Q: What does HSE06 give for interstitial Fe in wurtzite GaN (space group P63mc) (charge +2, spin 2, about Cs symmetry, nucleus: Ga with 4 N at 1.93 to 1.98 Å, 4.06 Å from the atom with the most spin, mean of 2 alike) (remark: the isotropic part lacks core polarization)?
A: The principal ⁶⁹Ga hyperfine value (smallest in size) is 19.0 MHz, the principal ⁶⁹Ga hyperfine value (middle in size) is 19.1 MHz and the principal ⁶⁹Ga hyperfine value (largest in size) is 23.9 MHz.